Q: What does r2SCAN on HSE06 geometries give for a Mn dopant on a Ti site in rutile titanium dioxide (charge -2, spin 5/2, about D2h symmetry, nucleus: Mn with 6 O at 2.07 to 2.11 Å, part of the defect and with the most spin) (remark: transition-metal guests' couplings missed their lab check; the orbital term is left out, and may be large)?
A: The isotropic hyperfine constant a of ⁵⁵Mn is -124 MHz and the ⁵⁵Mn dipolar HFC constant (A∥ − A<sub>iso</sub>)/2 is 1.10 MHz.